crystal, system, functional, remark, result
a-InGaZnO (In:Ga:Zn = 10:1:1), "In atom (bonded to 6 O; to 5 O without the defect; 3.63 Å from the defect) at an O vacancy holding one H (charge -1; as H on metal; the missing O was bonded to 3 In; nearest metals In at 2.1 Å, In at 2.2 Å, In at 2.4 Å, Ga at 2.9 Å and In at 3.5 Å)", LAK on r2SCAN geometries, "such values missed their lab check, which had only other elements; a learned potential made the glass; it may ionize in a larger cell; metals trap two of the electrons, and in HSE06 such forms are almost never as stable as charge +1; includes a lasting rearrangement of the glass", ¹¹⁵In quadrupole coupling C_Q (eQV_zz/h) 221 MHz
bare (111) face of copper, "reaction Hf(NMe2)4 → Hf(NMe2)3* + NMe2* (Hf(NMe2)4 = tetrakis(dimethylamido)hafnium) at a full inhibitor layer of ethanol (bound by EtOH → C2H5O* + ½ H2; 4.7 per nm²), 1.48 nm² periodic slab, gas held at 10 Pa", transition-state theory on optB88-vdW//r2SCAN+rVV10, "not checked against measurements; from a constrained structure, not a true saddle; includes a rearrangement of the surface; the inhibitors move aside, over an unknown barrier; with estimated vibrations", "log10 of the first-order rate constant for reaction of the adsorbed species, in s⁻¹, at 250 °C -1.6"